| crystal | symmetry | system | method | remark | ionization potential [eV] | experimental value |
|---|---|---|---|---|---|---|
| (001)-oriented Ir₂SbAsS₂ surface | #4 | 17.7 Å thick film | PBE | - | 4.95 | - |
| (112̄0)-oriented ordered In₀.₅Ga₀.₅As surface | #156 | 6.3 Å thick film | PBE | - | 5.21 | - |
| (110)-oriented InSb-I surface | - | 6.9 Å thick film | HSE06 | - | 4.97 | ionisation energy 4.84 eV (single crystal, (110) face, 1x1 surface) |
| Na2ReI4Br2 | - | sheet | PBE | - | 6.03 | - |
| (112̄0)-oriented InGa₂Al₂As₅ surface | #160 | 8.2 Å thick film | PBE | - | 5.10 | - |
| β-V2O5 | P21/m | sheet, 1 layer | r2SCAN | - | 9.21 | - |
| PbBrI | #160 | atomically thin sheet, 1-layer slab | HSE06@PBE | doubtful | 7.06 | - |
| (112̄0)-oriented GaAl₂As₂P surface | #156 | 4.0 Å thick film | HSE06@PBE | - | 6.07 | - |
| (112̄0)-oriented ordered Rb₀.₅K₀.₅Cl surface | #166 | 11.3 Å thick film | rSCAN | - | 6.05 | - |
| Cd₃Br₄Cl₂ | #2 | atomically thin sheet, 1-layer slab | r2SCAN+D4 | - | 7.74 | - |
| InSb3Se2Te4 | Pm | sheet, 2 layers | HSE06 | doubtful | 4.69 | - |
| (112̄0)-oriented ordered Hg₀.₅Zn₀.₅S surface | #160 | 7.9 Å thick film | PBE | - | 5.80 | - |